{"formula": "Ga2SrBaSi2", "sg": "P4mm, no. 99", "xc": "r2SCAN", "electronic density of states near the Fermi level (within about 0.2 eV) [states/eV per atom]": 0.347, "Drude plasma energy ħω_p averaged over directions [eV]": 4.971, "ab-plane unscreened plasma frequency [eV]": 6.021, "unscreened plasma frequency along c [eV]": 1.276, "directionally averaged resistivity–mean free path product [10⁻¹⁶ Ω m²]": 19.86, "(ρλ)_ab [10⁻¹⁶ Ω m²]": 13.99}
{"formula": "Al4RhSrSi2", "sg": "P4/mmm, no. 123", "xc": "PBEsol", "electronic density of states near the Fermi level (within about 0.2 eV) [states/eV per atom]": 0.226, "VRH shear modulus G [GPa]": 57.21, "isotropic Young's modulus in the Voigt–Reuss–Hill (VRH) scheme [GPa]": 142.8, "c11 [GPa]": 165.0, "c12 [GPa]": 53.13, "c13 [GPa]": 63.21}
{"formula": "NiPtRu2", "sg": "Cmmm, no. 65", "case": "(100) plane strained biaxially by +2.4%", "xc": "vdW-DF3-opt2", "electronic density of states near the Fermi level (within about 0.2 eV) [states/eV per atom]": 1.572, "mean Fermi velocity ⟨vF⟩ [10⁵ m/s]": 3.353, "energy difference ΔE with respect to the unstrained lattice [meV atom⁻¹]": 19.67, "avg. in-plane stress (+ = tension) [GPa]": 9.868}
{"formula": "TiNb2RuN4", "sg": "P-3m1", "xc": "r2SCAN+SOC", "electronic density of states near the Fermi level (within about 0.2 eV) [states/eV per atom]": 0.636}
{"formula": "Zr2ScMg", "sg": "Pmm2, no. 25", "xc": "HSE06", "electronic density of states near the Fermi level (within about 0.2 eV) [states/eV per atom]": 0.620, "mean Fermi velocity ⟨vF⟩ [10⁵ m/s]": 3.000}
{"formula": "PbBeGe2P4", "sg": "I-4, no. 82", "xc": "MS0", "electronic density of states near the Fermi level (within about 0.2 eV) [states/eV per atom]": 0.446}
{"formula": "PtHfZr", "sg": "P4/nmm, no. 129", "case": "at the lattice parameters of ZrTiPt", "xc": "HSE06", "remark": "doubtful", "electronic density of states near the Fermi level (within about 0.2 eV) [states/eV per atom]": 0.368}
{"formula": "TiNi2Pb", "sg": "Fm-3m", "xc": "HSE06", "electronic density of states near the Fermi level (within about 0.2 eV) [states/eV per atom]": 0.376, "mean Fermi velocity ⟨vF⟩ [10⁵ m/s]": 4.967, "VRH shear modulus G [GPa]": 40.74, "isotropic Young's modulus in the Voigt–Reuss–Hill (VRH) scheme [GPa]": 112.6, "c11 [GPa]": 186.2, "c12 [GPa]": 145.8}
{"formula": "Al4NP2Bi", "sg": "P-4m2, no. 115", "case": "at the lattice parameters of Al4NP2Sb", "xc": "LAK", "electronic density of states near the Fermi level (within about 0.2 eV) [states/eV per atom]": 0.066}
{"formula": "Ga2PdAgTi2", "sg": "P-6m2, no. 187", "case": "pressurized to 12 GPa", "xc": "N12", "electronic density of states near the Fermi level (within about 0.2 eV) [states/eV per atom]": 0.708}
{"formula": "TaCu5", "sg": "Cmmm", "xc": "optB88-vdW", "electronic density of states near the Fermi level (within about 0.2 eV) [states/eV per atom]": 0.615}
{"formula": "TiTaC2", "sg": "Pmmn, no. 59", "xc": "r2SCAN+SOC", "electronic density of states near the Fermi level (within about 0.2 eV) [states/eV per atom]": 0.268}
{"formula": "Cd5Se4Te", "sg": "C2/m, no. 12", "xc": "LAK", "electronic density of states near the Fermi level (within about 0.2 eV) [states/eV per atom]": 0.075}
{"formula": "Sn2Ag", "sg": "R-3m, no. 166", "xc": "PBEsol", "electronic density of states near the Fermi level (within about 0.2 eV) [states/eV per atom]": 0.447, "mean Fermi velocity ⟨vF⟩ [10⁵ m/s]": 10.01}
{"formula": "ZnNi3", "sg": "Pm-3m, no. 221", "case": "at the lattice parameters of Ni3Al", "xc": "LDA", "electronic density of states near the Fermi level (within about 0.2 eV) [states/eV per atom]": 1.174, "mean Fermi velocity ⟨vF⟩ [10⁵ m/s]": 2.259, "electron spin polarization in an energy window around EF [%]": -31.52, "maximum site-projected spin moment [μ_B]": 0.401}
{"formula": "BiZr2Sb", "sg": "R3m, no. 160", "case": "uniaxial [0001] strain of -0.75%", "xc": "r2SCAN+SOC", "electronic density of states near the Fermi level (within about 0.2 eV) [states/eV per atom]": 0.288, "mean Fermi velocity ⟨vF⟩ [10⁵ m/s]": 2.821}
{"formula": "GaIn", "sg": "Cmcm, no. 63", "case": "at the lattice parameters of InAl", "xc": "r2SCAN", "electronic density of states near the Fermi level (within about 0.2 eV) [states/eV per atom]": 0.372, "mean Fermi velocity ⟨vF⟩ [10⁵ m/s]": 12.12}
{"formula": "La2PtGa3", "sg": "Imm2", "xc": "PBEsol", "electronic density of states near the Fermi level (within about 0.2 eV) [states/eV per atom]": 0.786, "VRH shear modulus G [GPa]": 29.76, "isotropic Young's modulus in the Voigt–Reuss–Hill (VRH) scheme [GPa]": 79.79, "Poisson's ratio νH in the Hill approximation": 0.340, "polycrystalline longitudinal elastic wave velocity vl [km s⁻¹]": 3.856, "transverse sound velocity vt of the polycrystalline aggregate [km s⁻¹]": 1.897}
{"formula": "In4NAs3", "sg": "P3m1, no. 156", "case": "at the lattice parameters of In4NP3", "xc": "HSE06", "electronic density of states near the Fermi level (within about 0.2 eV) [states/eV per atom]": 0.043}
{"formula": "Sc3NiCu2", "sg": "Cmmm", "case": "at 8 GPa", "xc": "LDA", "electronic density of states near the Fermi level (within about 0.2 eV) [states/eV per atom]": 0.684}
{"formula": "Cu4AgLa", "sg": "F-43m, no. 216", "xc": "PBEsol", "electronic density of states near the Fermi level (within about 0.2 eV) [states/eV per atom]": 0.509, "VRH shear modulus G [GPa]": 38.12, "isotropic Young's modulus in the Voigt–Reuss–Hill (VRH) scheme [GPa]": 102.8, "c11 [GPa]": 164.3, "c12 [GPa]": 87.00, "c44 [GPa]": 37.76}
{"formula": "Hf2MoIn", "sg": "P4/mmm", "case": "at 6 GPa", "xc": "r2SCAN-L", "electronic density of states near the Fermi level (within about 0.2 eV) [states/eV per atom]": 0.531, "mean Fermi velocity ⟨vF⟩ [10⁵ m/s]": 4.342}
{"formula": "AlCuAu4", "sg": "Cmmm, no. 65", "xc": "optB86b-vdW", "electronic density of states near the Fermi level (within about 0.2 eV) [states/eV per atom]": 0.310}
{"formula": "AlGa3NAs3", "sg": "Pm", "xc": "PBEsol", "electronic density of states near the Fermi level (within about 0.2 eV) [states/eV per atom]": 0.040}